Simulation summary

Crystal & Space group & System & Theory & Result \\
\hline
SnPbGe$_{2}$ & Pmc2$_{1}$, #26 & -0.8% (001) biaxial strain & PET-OMAD-S (machine-learned potential) & strain energy 1.040 meV/atom; average of the two in-plane principal stresses (tension taken as positive) -0.697 GPa \\
Sc$_{4}$TiO$_{8}$ & C2/m, #12 & +1.5% (010) biaxial strain & DFT-r2SCAN & strain energy 4.499 meV/atom; average of the two in-plane principal stresses (tension taken as positive) 3.894 GPa \\
HgMg3Se3Te & P3m1 & +1.2% biaxial strain in the (11-20) plane & r2SCAN+D3(BJ)-ATM & strain energy 1.688 meV/atom; average of the two in-plane principal stresses (tension taken as positive) 0.808 GPa \\
HfNb$_{2}$N & P4/nmm, #129 & +3% equibiaxial strain in (001), other strain components zero & r2SCAN+SOC & strain energy 35.25 meV/atom; average of the two in-plane principal stresses (tension taken as positive) 11.49 GPa \\
zinc-blende AlN & - & +2% (001) biaxial strain & MEAM (force field) & strain energy 4.095 meV/atom; average of the two in-plane principal stresses (tension taken as positive) 2.651 GPa \\
In4AlPAs4 & R3m & -3% uniaxial strain along [11-20] & PET-OMat-S (machine-learned potential) & strain energy 6.138 meV/atom; tension-positive uniaxial stress -2.386 GPa \\
SnGe$_{2}$Si$_{5}$ & P$\bar{4}$2m, #111 & -1% strain applied along the [001] axis & SG4 & strain energy 0.693 meV/atom; tension-positive uniaxial stress -0.946 GPa \\
GaAlPAs & R3m, #160 & -2% strain applied along the [0001] axis & DFT (LDA) & strain energy 3.950 meV/atom; tension-positive uniaxial stress -2.947 GPa \\
Pb$_{4}$Se$_{2}$STe & Cm, #8 & +1% strain applied along the [001] axis & HISS+SOC & strain energy 0.233 meV/atom; tension-positive uniaxial stress -0.230 GPa \\
tetragonal LaVO$_{4}$ & I4$_{1}$/amd, #141 & +1% strain applied along the [001] axis & DFT-PBEsol & strain energy 1.051 meV/atom; tension-positive uniaxial stress 2.351 GPa \\
Zn$_{2}$KBO$_{3}$Cl$_{2}$ & #155 & ε$_{biax}$ = +1.5% in the (0001) plane, all other strains zero & DFT-r2SCAN & strain energy 3.858 meV/atom; average of the two in-plane principal stresses (tension taken as positive) 1.946 GPa \\
tetradymite (Bi2Te2S) & R-3m & +2.4% shear strain between [11-20] and [0001] & rVV10 & strain energy 1.182 meV/atom; τ$_{shear}$ 0.473 GPa \\
Ge$_{4}$RuP$_{4}$ & P1, #1 & -3% (001) biaxial strain & PET-MAD-S 1.6 (machine-learned potential) & strain energy 20.57 meV/atom; average of the two in-plane principal stresses (tension taken as positive) -6.225 GPa \\
Cs$_{2}$AgAuTe$_{2}$ & P$\bar{6}$m2, #187 & +1% strain applied along the [0001] axis & BEEF-vdW & strain energy 0.281 meV/atom; tension-positive uniaxial stress 0.256 GPa \\
Zn3SSeTe & Cm & +3.38% shear strain between [001] and [010] & DFT-PBEsol & strain energy 3.179 meV/atom; τ$_{shear}$ 1.316 GPa \\
K2NiF4-type Ca2SiO4 & I4/mmm & +2% biaxial strain in the (100) plane & DFT-r2SCAN & strain energy 8.053 meV/atom; average of the two in-plane principal stresses (tension taken as positive) 6.187 GPa \\